Simulation summary

Calculations on the (100) surface of Sc3Al2N5 (C2/m) (17.6 Å film) with GGA-PBEsol yield a conduction band minimum below the vacuum level of 3.22 eV.
With HSEsol, we obtain for the (010) surface plane of ordered AlP₀.₂As₀.₆Sb₀.₂ (Imm2) (8.2 Å film) a conduction band minimum below the vacuum level of 4.06 eV.
With PET-OMAD-S (machine-learned potential), we obtain for the (100) surface of Al3Sn (I4/mmm) (10.6 Å film) a specific surface energy of 0.70 J/m².
Calculations on a substitutional Pd impurity at the Ag site in B11 ZrAg (P4/nmm) (1 in 16) with r2SCAN+D3(BJ)-ATM yield a DOS near E_F (about ±0.4 eV) of 0.520 states/eV per atom.
With PET-OMAD-S (machine-learned potential), we obtain for InGa₂Sb₂Bi (P3m1) a lowest zone-center optical phonon frequency (negative if imaginary) of 30.09 cm^-1.
Calculations on In₂CrO₆ (P3̄1m) with PW91 (remark: doubtful: it includes the strain energy of another functional's geometry) yield a ΔH_f of -1.31 eV atom⁻¹.
Calculations on the (110) surface plane of Be₂MnCo (Fm3̄m) (5.6 Å film) with GGA-PBEsol yield a magnetic moment of 0.91 Bohr magnetons per atom.
With PET-OMat-S (machine-learned potential), we obtain for a neutral Te-site vacancy in Cs₂MnTe₂ (C2/c) (30-atom cell, from the pure elements) an E_form of 3.37 eV.
Calculations on cesium scandium molybdate (P3̄m1) with MACE-MPA-0 (machine-learned potential) yield a cell volume per atom of 21.5 A^3/atom.
Calculations on LaYTa₂O₈ (P2) with HSE06@PBE yield a theoretical width of the largest electronic gap close to E_F of 5.856 eV and a theoretical HOMO-LUMO energy gap ΔE_HL of 5.856 eV.
Calculations on the (001) surface plane of rocksalt zinc oxide (6.4 Å film) with PBE+D3(BJ) (remark: doubtful: it includes the strain energy of another functional's geometry) yield a specific surface energy of 0.93 J/m².
With r²SCAN, we obtain for the (110) surface plane of beta-cristobalite silica (I4̄2d) (10.6 Å film) a conduction band minimum below the vacuum level of 4.08 eV. Experiment gives SiO2 (amorphous) an electron affinity of 0.9 eV (298 K).
Calculations on a neutral Ni vacancy (next to 6 Fe and 6 Ni) in NiFe (Fmmm) (32-atom cell) with GGA-PBEsol yield a DOS near E_F (about ±0.4 eV) of 1.014 states/eV per atom, a spin polarisation near the Fermi level of -33.12 %, a total magnetization of the cell of 49.86 Bohr magnetons and a maximum spin magnetic moment on a single atom of 2.661 Bohr magnetons.
With PET-OMat-S (machine-learned potential), we obtain for the (100) surface of La3Pb7 (Cmmm) (9.5 Å film) a specific surface energy of 0.55 J/m².
Calculations on a neutral In-on-Sb antisite in In3AlP3Sb (Amm2) (32-atom cell, from the pure elements) with GGA-PBE yield an E_form of 1.97 eV.
Calculations on the (111) surface plane of cubic cesium hexabromostannate (18.7 Å film) with GGA-PBEsol yield an IP of 6.24 eV.
Calculations on a substitutional S impurity at the As site (next to 6 Ir and 3 Sc) in ScIrAs (P6̄2m) (11.1% S) with r²SCAN yield a DOS near E_F (about ±0.4 eV) of 0.373 states/eV per atom.
Calculations on ordered In₀.₅Ga₀.₂₅Al₀.₂₅Sb₀.₇₅As₀.₂₅ (Pm) with DFT-LDA yield a mixing energy relative to In₂GaAlAs₄ and In₂GaAlSb₄ in the R3m structure of 15.26 meV/atom.
With HSE06@PBE, we obtain for a (112̄0)-oriented film of ordered Cd₀.₅Zn₀.₅Te (about 9 Å thick ({110} on the underlying cubic axes), with Se for the outermost Te) a theoretical lowest direct band-gap energy E_dir of 2.194 eV.
With GGA-PBEsol, we obtain for the (11-20) surface of Ti2Sn (P63/mmc) (7.0 Å film) a specific surface energy of 1.60 J/m².
Calculations on the (11-20) surface of wurtzite InAs (P63mc) (8.5 Å film) with DFT-LDA yield a conduction band minimum below the vacuum level of 4.22 eV. In the lab, InAs (phase not stated) shows an electron affinity of 4.9 eV (vacuum-cleaved surface).
Calculations on ordered Sc₀.₈Al₀.₂N (C2/m) with r²SCAN (remark: without LO-TO splitting) yield a top zone-centre optical mode of 673 cm^-1.
With r²SCAN, we obtain for a substitutional Pb impurity at the Mo site in TiMoAl₆ (C2/m) (1 in 6) a DOS near E_F (about ±0.4 eV) of 0.327 states/eV per atom.
Calculations on a neutral Ga vacancy (site 3 of 3) in In2Ga3AlP6 (P3m1) (36-atom cell) with r2SCAN+D3(BJ) (remark: doubtful: the moment doesn't fit the electron count, so bands are partly filled on this k-mesh) yield a total magnetization of the cell of 1.375 Bohr magnetons and a maximum spin magnetic moment on a single atom of 0.270 Bohr magnetons.
With GGA-PBEsol, we obtain for Pt₇Au (Fm3̄m) a DOS near E_F (about ±0.4 eV) of 1.267 states/eV per atom.
With GGA-PBEsol, we obtain for the (001) surface of Ta2TiC3 (Immm) (18.7 Å film) a specific surface energy of 4.05 J/m².
Calculations on an ultrathin sheet of 2H-tungsten ditelluride (4 layers) with GGA-PBE yield a conduction band minimum below the vacuum level of 3.70 eV.
With r²SCAN, we obtain for a neutral Sb antisite on the Al site in InAl₂Sb₃ (I4̄m2) (30-atom cell) an average outward relaxation of the first-neighbor shell around the defect of 0.268 Å and a maximum atomic displacement in the host lattice of 0.278 Å.
With PW91, we obtain for the (001) surface plane of titanium monoselenide (Pnma) (15.7 Å film) (remark: doubtful: it includes the strain energy of another functional's geometry) a specific surface energy of 1.05 J/m².
Calculations on the (112̄0) surface plane of GaAl₂PAs₂ (P3m1) (7.9 Å film) with DFT-LDA (remark: doubtful: it includes the strain energy of another functional's geometry) yield a specific surface energy of 0.93 J/m².
Calculations on Cl substituting for S (site 2 of 7) in WMo3S7Se (P3m1) (1 in 28) with PBE+D3(BJ) yield a lattice parameter a of 3.163 Å, a unit-cell edge length c of 24.34 Å, an average distance from the dopant site to its 3 nearest neighbors of 2.509 Å and an atomic volume change ΔΩ/Ω_0 of -0.267 %.
With PBE+D3(BJ), we obtain for tetragonal FeTe (P4/nmm) a DOS near E_F (about ±0.2 eV) of 0.639 states/eV per atom, an average band velocity magnitude at E_F of 3.270 10⁵ m/s, a spin polarisation near the Fermi level of 19.77 % and a maximum spin magnetic moment on a single atom of 2.039 Bohr magnetons. In the lab, it shows an ordered moment of 2 μB (for Fe).